Calculated properties

At the r2SCAN+U level, Fe2 O12 P3 Sn1 in #167 shows a minimum P–O interatomic distance of 1.51 Å, a minimum Fe–O interatomic distance of 1.92 Å and a minimum Sn–O interatomic distance of 2.27 Å. At the r2SCAN meta-GGA level, Co1 Fe1 in #227 shows an ε_1 at 633 nm of -6.5 and an ε″(633 nm) of 21.